Simulation summary

## (100)-oriented anatase hafnium dioxide surface, 6.0 Å thick layer
DFT (PBE) results
ionization potential: 6.39 eV